DFT results

r2SCAN with semicore states predicts that the 60 Ga atoms in amorphous In-Ga-O with In:Ga = 1:5 (defect-free, quenched sample 8) (remark: such values missed their lab check; a learned potential made the glass) has a mean size of the quadrupole coupling C_Q of ⁷¹Ga (over all) of 18.0 MHz, a mean size of the quadrupole coupling C_Q of ⁷¹Ga (over the 34 bonded to 4 O) of 19.6 MHz, a mean size of the quadrupole coupling C_Q of ⁷¹Ga (over the 23 bonded to 5 O) of 15.9 MHz and a mean size of the quadrupole coupling C_Q of ⁷¹Ga (over the 3 bonded to 6 O) of 16.0 MHz.
LAK on r2SCAN geometries gives the 24 Ga atoms in amorphous In-Ga-O with In:Ga = 2:1 (defect-free, quenched sample 6) (remark: such values missed their lab check; a learned potential made the glass) a mean size of the quadrupole coupling C_Q of ⁷¹Ga (over all) of 16.9 MHz, a mean size of the quadrupole coupling C_Q of ⁷¹Ga (over the 11 bonded to 4 O) of 18.5 MHz and a mean size of the quadrupole coupling C_Q of ⁷¹Ga (over the 12 bonded to 5 O) of 15.4 MHz.
r2SCAN with semicore states gives the 36 Ga atoms in amorphous In-Ga-Zn oxide (In:Ga:Zn = 1:3:2) (defect-free, quenched sample 6) (remark: such values missed their lab check; a learned potential made the glass) a mean size of the quadrupole coupling C_Q of ⁷¹Ga (over all) of 17.6 MHz, a mean size of the quadrupole coupling C_Q of ⁷¹Ga (over the 26 bonded to 4 O) of 18.2 MHz and a mean size of the quadrupole coupling C_Q of ⁷¹Ga (over the 10 bonded to 5 O) of 16.2 MHz.
r2SCAN with semicore states predicts that the 24 Ga atoms in amorphous Ga-Zn oxide (Ga:Zn = 1:2) (defect-free, quenched sample 5) (remark: such values missed their lab check; a learned potential made the glass) has a mean size of the quadrupole coupling C_Q of ⁷¹Ga (over all) of 17.3 MHz, a mean size of the quadrupole coupling C_Q of ⁷¹Ga (over the 18 bonded to 4 O) of 16.9 MHz and a mean size of the quadrupole coupling C_Q of ⁷¹Ga (over the 5 bonded to 5 O) of 18.6 MHz.
LAK on r2SCAN geometries predicts that the 21 Ga atoms in amorphous In-Ga-Zn oxide (In:Ga:Zn = 1:3:6) (defect-free, quenched sample 7) (remark: such values missed their lab check; a learned potential made the glass) has a mean size of the quadrupole coupling C_Q of ⁷¹Ga (over all) of 14.3 MHz and a mean size of the quadrupole coupling C_Q of ⁷¹Ga (over the 20 bonded to 4 O) of 14.6 MHz.
LAK on r2SCAN geometries gives the 8 Ga atoms in In-Ga-Zn oxide (amorphous, 5:1:3 metal atomic ratio) (defect-free, quenched sample 6) (remark: such values missed their lab check; a learned potential made the glass) a mean size of the quadrupole coupling C_Q of ⁷¹Ga (over all) of 17.7 MHz, a mean size of the quadrupole coupling C_Q of ⁷¹Ga (over the 4 bonded to 4 O) of 17.2 MHz and a mean size of the quadrupole coupling C_Q of ⁷¹Ga (over the 3 bonded to 5 O) of 17.5 MHz.
r2SCAN with semicore states predicts that the 72 Ga atoms in am-Ga₂O₃ (defect-free, quenched sample 7) (remark: such values missed their lab check; a learned potential made the glass) has a mean size of the quadrupole coupling C_Q of ⁷¹Ga (over all) of 18.0 MHz, a mean size of the quadrupole coupling C_Q of ⁷¹Ga (over the 37 bonded to 4 O) of 18.2 MHz, a mean size of the quadrupole coupling C_Q of ⁷¹Ga (over the 29 bonded to 5 O) of 18.2 MHz and a mean size of the quadrupole coupling C_Q of ⁷¹Ga (over the 6 bonded to 6 O) of 16.7 MHz.